Simulation summary

C(O)CCH<sub>2</sub>CH<sub>2</sub>CHCCH<sub>2</sub>CH<sub>2</sub> ring adsorbed on Pt(111) by rev-vdW-DF2 -> shortest O–Pt bond length between adsorbate and surface 2.12 angstrom, shortest C–Pt bond length between adsorbate and surface 2.04 angstrom, d_O–C of the adsorbed species 1.27 angstrom, r<sub>max</sub>(C–C), adsorbate-internal bonds 1.56 angstrom